monoclinic Zr2Ta4Al3C3 in C2/c
functional: DFT-r2SCAN
modulus of rigidity (G): 119 GPa
E: 293 GPa
Poisson's ratio ν: 0.23
ρ_calc: 9.38 g/cm³
K: 179 GPa
universal anisotropic index: 0.01